r2SCAN+rVV10 run on Si(100)-(2×1) with two H atoms per dimer, one at each end, Cl atom (bonded to Mo; Cl-Mo 2.27 Å) of intact adsorbed MoOCl4, adsorbate coverage of 0.85 per nm² (remark: partly dissociated, with a bond stretched by over 18%; at best metastable, as a reacted form is lower; a bond of the surface opens) finished: height relative to the topmost heavy atom of the surface before adsorption = 4.3 Å